Q: What does r2SCAN meta-GGA give for RuLaCa2O6 in R-3?
A: The ρ is 4.913 g/cc, the mean NN distance is 2.084 angstrom, the unit cell dimension a is 5.920 angstrom, the lattice parameter c is 13.90 angstrom and the mean Ca-site bond distance (CN = 6) is 2.421 angstrom.

Task: estimate the DFT (PBE) result for GeTeO4 in Cmmm.
Answer: ρ 5.962 g/cc, mean NN distance 1.983 angstrom, unit cell dimension a 6.817 angstrom, cell length b 6.883 angstrom, lattice parameter c 3.137 angstrom and mean Ge-site bond distance (CN = 6) 1.965 angstrom

Q: What does PBE+D3(BJ) give for HfWS4 in P-6m2?
A: The ρ is 7.066 g/cc, the mean NN distance is 2.475 angstrom, the unit cell dimension a is 3.320 angstrom, the lattice parameter c is 12.07 angstrom and the mean Hf-site bond distance (CN = 6) is 2.506 angstrom.

Q: What does DFT (PBE) give for Ti2AlLiO6 in Pmm2?
A: The ρ is 2.818 g/cc, the unit cell dimension a is 3.215 angstrom, the cell length b is 8.325 angstrom and the lattice parameter c is 4.968 angstrom.